DFT results

At the PET-OMat-S (machine-learned potential) level, Ba8 H2 O1 Sb4 [I4/mmm] (+2.4% (001) biaxial strain, out-of-plane dimension fixed) shows an E$_{strain}$ of 9.329 meV atom⁻¹ and a mean in-plane stress σ$_∥$ (positive = tensile) of 1.637 GPa. According to PET-OMat-S (machine-learned potential), Mn3 Sb2 Ta3 [Pmm2] (+2.4% (010) biaxial strain, out-of-plane dimension fixed) has an E$_{strain}$ of 16.95 meV atom⁻¹ and a mean in-plane stress σ$_∥$ (positive = tensile) of 6.853 GPa. At the SevenNet-0+D3(BJ) (machine-learned potential) level, Mo1 S8 W3 [P-6m2] (strained +2.25% in shear between [1-100] and [0001]) shows an E$_{strain}$ of 0.405 meV atom⁻¹ and a shearing stress (τ) of 0.320 GPa. According to WC, hunchunite (Au$_2$Pb) (+3.6% (110) biaxial strain) has an E$_{strain}$ of 19.88 meV atom⁻¹ and a mean in-plane stress σ$_∥$ (positive = tensile) of 3.937 GPa. At the optB88-vdW level, As1 B2 Sb1 [R3m] (under uniaxial strain of +2% in the [0001] direction) shows an E$_{strain}$ of 5.052 meV atom⁻¹ and a uniaxial tensile stress (negative in compression) of 4.945 GPa. At the PET-MAD-S 1.6 (machine-learned potential) level, Hf1 O6 Sr2 Ti1 [P4/mmm] (-2.4% (001) biaxial strain, out-of-plane dimension fixed) shows an E$_{strain}$ of 22.02 meV atom⁻¹ and a mean in-plane stress σ$_∥$ (positive = tensile) of -12.09 GPa. At the Tersoff (force field) level, 4H-silicon carbide (under uniaxial strain of +1% in the [11-20] direction) shows an E$_{strain}$ of 1.446 meV atom⁻¹ and a uniaxial tensile stress (negative in compression) of 4.472 GPa. At the PBE level, a 2D sheet of Pt2 S1 Se3 (strained +1.2% along both in-plane axes) shows an E$_{strain}$ of 3.305 meV atom⁻¹ and an average in-plane stress (tensile positive) of 1.110 N/m.